SCAN+rVV10 predicts that a neutral Hf-on-Ga antisite defect in GaHf3C (No. 63) (calculated in a cell of 30 atoms) has an electronic density of states near the Fermi level (within about 0.4 eV) of 0.529 states/eV per atom.
r2SCAN gives the (010) ordered CdSe0.5Te0.5 surface (No. 8) (film 8.9 angstroms in thickness) an electron affinity (EA) of 3.90 eV.
HISS predicts that AgBa5 (No. 123) has an electronic density of states near the Fermi level (within about 0.2 eV) of 1.112 states/eV per atom.
PBEsol predicts that the (100) Pd8As2P surface (No. 12) (film 13.5 angstroms in thickness) has an electronic density of states near the Fermi level (within about 0.2 eV) of 0.474 states/eV per atom.
HSE12 predicts that a Cu-for-Ni substitution (site 3 of 4) in NiRu (No. 156) (with 25% copper) has an electronic density of states near the Fermi level (within about 0.4 eV) of 0.629 states/eV per atom.
MS1 gives a neutral Pd monovacancy (site 4 of 4) in In2Pd9Sb (No. 123) (calculated in a cell of 24 atoms) an electronic density of states near the Fermi level (within about 0.4 eV) of 0.560 states/eV per atom.
PBEsol predicts that the (110) NiPt4Co surface (No. 123) (film 7.7 angstroms in thickness) has a mean NN distance of 2.534 Å, a slab thickness between the outermost nuclei of 5.669 Å and a minimum interatomic distance of 2.501 Å.
PBEsol gives a Mn-for-Si substitution in stannite-type HgCu2SiTe4 (1-in-4 replacement) a substitution energy E_sub of 0.49 eV.
r2SCAN gives Ga substituting for Ni (next to 6 Te) in Ni2SbTe3 (P-3m1) (1 in 12) a substitution energy E_sub of 0.25 eV.
HISS gives the (100) Ti2Te3 surface (No. 12) (film 12.0 angstroms in thickness) (remark: doubtful) a theoretical bandgap of 0.56 eV.
mBEEF predicts that a Sn-for-Bi substitution in La2AsBi (No. 166) (1-in-7 replacement) has an electronic density of states near the Fermi level (within about 0.4 eV) of 0.315 states/eV per atom.
LDA gives the (010) NiTi2As surface (No. 11) (film 3.6 angstroms in thickness) an electronic density of states near the Fermi level (within about 0.2 eV) of 1.474 states/eV per atom.